HfTaNb4N6 [P3m1] was studied in PBE, where its volume equals 11 Å³/atom.
AlB2As3 [P-6m2, #187] (pressure: 4 GPa) was studied in LDA, where its volume equals 16 Å³/atom.
Within PBE, ordered Cs0.5K0.5Cl [R-3m, #166] is found to have a calculated lowest direct band-gap energy E_dir of 5.082 eV.
Within PW91, Li2TaNbO6 [R-3, #148] (uniaxially strained by +1% along [1-100]) is found to have a calculated lowest direct band-gap energy E_dir of 2.831 eV.